[harmonic transition-state theory on r2SCAN+rVV10//rev-vdW-DF2] the reaction Co(CO)* → Co* + CO* on Co/Si-terminated CoSi(100) (remark: the same calculation in rev-vdW-DF2 missed its lab check on barriers; the energy of spin polarization is rev-vdW-DF2's; no saddle, as the path falls straight to the products; the slab's lower magnetic state isn't used): log₁₀ of the forward rate constant k_f (s⁻¹) at 200 °C = 8.2, log₁₀ of the forward rate constant k_f (s⁻¹) at 300 °C = 8.9, log₁₀ of the forward rate constant k_f (s⁻¹) at 400 °C = 9.3, log₁₀(k_−1/s⁻¹), reverse step, per site with θ = 1 for each reacting adsorbate, T = 300 °C = 10.0
[transition-state theory on rev-vdW-DF2//r2SCAN+rVV10] a-HfO2 slab with 6.7 surface OH per nm², reaction Ru(tmm)(CO)3 → Ru(tmm)(CO)2* + CO (Ru(tmm)(CO)3 = tricarbonyl(trimethylenemethane)ruthenium) at a full inhibitor layer of (dimethylamino)trimethylsilane (bound by SiMe3(NMe2) + H* → SiC3H9* + C2H7N; 2.5 per nm²), 1.19 nm² supercell, gas pressure 10 Pa (remark: not checked against measurements; a higher saddle may lie on the way; an unconfirmed saddle; one patch of a glass that a learned potential made; the separated products may be too high; with estimated vibrations): log10 of net reaction events per site per second at 150 °C, disregarding competing reactions = -30.6, log10 of net reaction events per site per second at 250 °C, disregarding competing reactions = -24.9, log10 of net reaction events per site per second at 350 °C, disregarding competing reactions = -20.9
[LAK] Al on Ti's site in a stack of amorphous Ta2O5 between TiN(001) electrodes with 5.2 more O per nm², in the electrode's outer plane at interface 1, at a site bonded to 5 N + 1 O, 8.6×10¹³ per cm² (remark: one site in one model; not checked against measurements): formation enthalpy at the electrode's Fermi energy, relative to fcc Al and hcp Ti metals = 1.71 eV
[r2SCAN + a Boltzmann size-effect model] LiPtGa2 (Fm-3m), single-crystalline, (001) top surface, I ∥ [110], specularity parameter p = 0 at all surfaces (remark: not checked against measurements; its bulk resistivity comes from a calculation that missed its lab check): electrical resistivity as a 5 nm thin film at 295 K = 21.7 micro-ohm cm, electrical resistivity as a 10 nm thin film at 295 K = 16.4 micro-ohm cm, electrical resistivity as a 20 nm thin film at 295 K = 13.4 micro-ohm cm